First-principles data

formula & symmetry & case & method & Seebeck coefficient at 300 K and an electron concentration of 10²⁰ cm⁻³ with a scattering rate proportional to the density of states [μV/K] & Seebeck coefficient α at 300 K for 10²⁰ cm⁻³ hole doping with relaxation time τ ∝ 1/DOS [μV/K] \\
\hline
RhAs$_2$ & P2$_1$/c & temperature: 300, doping: 20 & scattering in proportion to the density of states in r²SCAN with spin-orbit coupling & -28 & 70 \\